First-principles data

Q: What does r2SCAN+rVV10 shifted to the HSE06 gap give for boussingaultite ((NH4)2Mg(SO4)2·6H2O)?
A: The refractive index along the a axis at 589 nm is 1.49, the refractive index at 589 nm for light polarized along b is 1.50 and the refractive index at 589 nm normal to the ab plane is 1.50.
As measured, it has a refractive index of 1.4842 (boussingaultite, single crystal, at 486.1 nm, greatest principal value).